amorphous InGaZnO4 with 6.9 OH per nm², reaction O-H* + SiHCl3 → O-SiHCl2* + HCl (first ligand exchange), 1.16 nm² cell by transition-state theory on rev-vdW-DF2//r²SCAN+rVV10 (remark: r2SCAN+rVV10 missed its lab check on barriers; a higher saddle may lie on the way; one patch of a glass that a learned potential made) → log10 of the rate of crossing the barrier in s⁻¹ (from the gas at 1 Torr, per free site, 200 °C) 3.0, log10 of the rate of crossing the barrier in s⁻¹ (from the gas at 1 Torr, per free site, 300 °C) 2.7, log10 of the rate of crossing the barrier in s⁻¹ (from the gas at 1 Torr, per free site, 400 °C) 2.4
Nb2O5 in non-crystalline form, reaction Nb-O + CH3OH → Nb-OCH3 + H-O of one molecule with one Nb-O bond, at one 1.83 Å bond picked as typical, with the attacked Nb bonded to 5 O, and the leaving O to 2 Nb at an angle of 136° to the bond by transition-state theory on r²SCAN+rVV10 (remark: not checked against measurements; a learned potential made the glass; other bonds change too; the search is unsure in glasses with a metal; the attacked bond doesn't fully break; includes a lasting rearrangement of the glass; the search may have missed a lower form; no tunnelling or back reaction) → log10 of the rate per bond in s⁻¹ (in equilibrium with the gas at 1 bar, 400 °C) -0.5, log10 of the rate per bond in s⁻¹ (in equilibrium with the gas at 1 bar, 900 °C) 1.4
amorphous In3GaZn2O8 with an amorphous Al2O3 overlayer, Al atom (bonded to 3 O at 1.74 to 1.80 Å and 1 N at 1.80 Å; bonded to the added N; 0.4 Å into the amorphous Al2O3 from the interface) at an O vacancy with added N (charge -1; 0.1 Å into the amorphous In3GaZn2O8 from the interface) in a stack by HSE06 ΔSCF (remark: atoms' shifts narrowly missed their lab check; one small model of the interface; the frozen core made Al's shifts 12% off in test molecules) → core-level Al 2p binding-energy shift (relative to the same atom without the defect) -0.74 eV
rearranged NH2/NH-functionalized a-Si3N4 surface, one impact of a neutral 25 eV O atom, incident along the normal, on a line that passes 1.12 Å from N 4.2 Å below the top and 0.41 Å from Si 5.2 Å below the top, slab at 0 K, depths below the host's highest atom, negative above it by r²SCAN molecular dynamics (remark: one trajectory, not a mean; a learned potential made the glass) → distance from the projectile to its nearest atom (at 245.6 fs) 1.43 Å
α-cristobalite SiO2(101) surface with 4.9 single silanol groups per nm², band of the Si-O stretch of OH bonded to Hf and Si (one mode per cell) at the reacting site before the step O-HfI3* + H → O-HfI2* + HI (earlier: HfI4 binds at O-H and loses I as HI), 1.6 nm² cell by rev-vdW-DF2 (remark: not checked against measurements; less sure, as it couples to atoms that were held) → infrared intensity (per cell, field normal to the surface) 42 km/mol
non-polar orthorhombic (Pbcn) HfO2 with Sc on 6.25% of the cation sites and P on 6.25% of the cation sites, stress-free, one quasi-random Hf28Sc2P2O64 cell by HSE06 on r²SCAN+rVV10 geometries (remark: not checked against measurements) → highest filled level relative to the polar Pca21 phase's (aligned at the anions) -0.30 eV, lowest empty level relative to the polar Pca21 phase's (aligned at the anions) -0.44 eV
Br-covered (0.6 per nm²) rearranged C54-TiSi2(001), starting from the bare surface, removal of one surface atom as Ti(g), 1.57 nm² cell by r²SCAN+rVV10 (remark: not checked against measurements; a rebuilt layer, which a real surface needn't reach; an upper bound) → removal energy (at the easiest site found, with any ligands taken from the surface) 6.85 eV
cadmium telluride, tellurium-site arsenic, with the pure elements as reservoirs by r²SCAN+rVV10 with HSE06 band edges (remark: not checked against measurements) → formation energy with Fermi level in mid gap 1.26 eV, most stable charge with Fermi level in mid gap -1 e